When octafluorocyclobutane adsorbed on Si(111), with one H on each top Si atom (intact molecule, surface coverage 0.87 nm^-2) is calculated with r2SCAN+rVV10, the smallest interatomic distance between non-bonded adsorbate F and surface H atoms is 2.68 Å.
We ran r2SCAN+rVV10 on hexafluorobutadiene adsorbed on α-cristobalite SiO2(101) with 2.4 OSiMe3 and 2.4 OH per nm² (intact molecule, surface coverage 0.61 nm^-2) (remark: one of several forms of this termination; at best metastable, as a reacted form is lower in r2SCAN+rVV10) and found that its smallest interatomic distance between non-bonded adsorbate F and surface H atoms is 2.38 Å.
When atomic F adsorbed on diamond(111), with one H on each top C atom (adsorbate loading of 1.14 per nm²) is calculated with r2SCAN+rVV10 (remark: the gap nearly closes, so it's sensitive to the cell and method; at best metastable, as a reacted form is lower in r2SCAN+rVV10), the smallest interatomic distance between non-bonded adsorbate F and surface H atoms is 2.00 Å.
We ran r2SCAN+rVV10 on SF6 adsorbed on β-Si3N4(0001) with 6.0 F and 6.0 NH per nm² (coverage 0.67 per nm², intact) and found that its smallest interatomic distance between non-bonded adsorbate F and surface H atoms is 2.34 Å and its largest adsorption-induced change in S-F bond length is 0.018 Å.
When octafluorocyclobutane adsorbed on Si0.5Ge0.5(100)-(2×1), with one H on each dimer atom (intact molecule, surface coverage 0.82 nm^-2) is calculated with r2SCAN+rVV10 (remark: one random arrangement of the alloy), the smallest interatomic distance between non-bonded adsorbate F and surface H atoms is 2.61 Å.